First-principles data

Q: What does r2SCAN, from the Fermi surface give for PtZn4 in Cm, #8?
A: The average plasma frequency ωp is 4.79 eV.

Q: What does r2SCAN+rVV10, from the Fermi surface give for TlBi in P4/mmm, #123?
A: The average plasma frequency ωp is 6.70 eV.

Task: estimate the r2SCAN+rVV10, from the Fermi surface result for Cu2Ag2Sn in P2_1/m, #11.
Answer: average plasma frequency ωp 7.12 eV

Task: estimate the r2SCAN+rVV10, from the Fermi surface result for β-pyrochlore CsW2O6.
Answer: average plasma frequency ωp 1.01 eV

Task: estimate the r2SCAN, from the Fermi surface result for V3Zn2N in P4_132, #213.
Answer: average plasma frequency ωp 1.44 eV

Task: estimate the r2SCAN, from the Fermi surface result for CaY4Ga3 in I4/mcm, #140.
Answer: average plasma frequency ωp 1.34 eV

Q: What does r2SCAN, from the Fermi surface give for Cu5Si3 in P6_3/mcm, #193?
A: The average plasma frequency ωp is 4.53 eV.

Q: What does r2SCAN, from the Fermi surface give for cubic Laves phase ThOs2?
A: The average plasma frequency ωp is 2.69 eV.

Task: estimate the r2SCAN, from the Fermi surface result for Au2SnSb in Pmmn, #59.
Answer: average plasma frequency ωp 6.69 eV

Q: What does r2SCAN+rVV10, from the Fermi surface give for TlPb6Bi3 in R-3m, #166?
A: The average plasma frequency ωp is 6.67 eV.

Q: What does r2SCAN, from the Fermi surface give for BaNi2Ge in P6_3/mmc, #194?
A: The average plasma frequency ωp is 4.89 eV.

Q: What does r2SCAN, from the Fermi surface give for Zr2GaC in P63/mmc?
A: The average plasma frequency ωp is 3.93 eV.

Q: What does r2SCAN+rVV10, from the Fermi surface give for Sc3SbTe2 in Immm, #71?
A: The average plasma frequency ωp is 4.19 eV.

Q: What does r2SCAN+rVV10, from the Fermi surface give for Po5Te4I in I4/mmm, #139?
A: The average plasma frequency ωp is 8.28 eV.

Task: estimate the r2SCAN, from the Fermi surface result for TiNbS3 in P3m1, #156.
Answer: average plasma frequency ωp 1.44 eV

Task: estimate the r2SCAN+rVV10, from the Fermi surface result for LiHf3S6 in P-3m1, #164.
Answer: average plasma frequency ωp 2.74 eV

Task: estimate the r2SCAN, from the Fermi surface result for Sc14Ni3Ga3 in P4_2/nmc, #137.
Answer: average plasma frequency ωp 1.16 eV

Q: What does r2SCAN+rVV10, from the Fermi surface give for Nb7O12F9 in R3, #146?
A: The average plasma frequency ωp is 1.21 eV.

Q: What does r2SCAN, from the Fermi surface give for YTiN2 in R-3m, #166?
A: The average plasma frequency ωp is 5.30 eV.

Q: What does r2SCAN, from the Fermi surface give for Heusler LiAg2Sn?
A: The average plasma frequency ωp is 7.19 eV.

Q: What does r2SCAN, from the Fermi surface give for Sr7Ru3O13 in P4/mmm, #123?
A: The average plasma frequency ωp is 2.37 eV.

Q: What does r2SCAN+rVV10, from the Fermi surface give for In2ClF2 in I4/mmm, #139?
A: The average plasma frequency ωp is 2.59 eV.

Task: estimate the r2SCAN+rVV10, from the Fermi surface result for Cs4Pd in Cmcm, #63.
Answer: average plasma frequency ωp 1.89 eV

Q: What does r2SCAN, from the Fermi surface give for CsNi2P2 in C2/m?
A: The average plasma frequency ωp is 3.21 eV.

Q: What does r2SCAN, from the Fermi surface give for ScTiB4 in P6/mmm, #191?
A: The average plasma frequency ωp is 5.33 eV.

Q: What does r2SCAN+rVV10, from the Fermi surface give for Nb4NiP in P4/mcc?
A: The average plasma frequency ωp is 2.94 eV.

Task: estimate the r2SCAN, from the Fermi surface result for TlIn2S4 in I-4, #82.
Answer: average plasma frequency ωp 1.88 eV

Q: What does r2SCAN, from the Fermi surface give for Sn4Sb3 in R-3m, #166?
A: The average plasma frequency ωp is 5.52 eV.

Task: estimate the r2SCAN, from the Fermi surface result for Cu2In3Al in P-4m2, #115.
Answer: average plasma frequency ωp 7.87 eV

Q: What does r2SCAN+rVV10, from the Fermi surface give for In4As3Te in I-42m?
A: The average plasma frequency ωp is 3.53 eV.

Q: What does r2SCAN+rVV10, from the Fermi surface give for SnBi3As6 in R3m, #160?
A: The average plasma frequency ωp is 2.76 eV.

Q: What does r2SCAN+rVV10, from the Fermi surface give for TiTa2S6 in P-31m, #162?
A: The average plasma frequency ωp is 3.89 eV.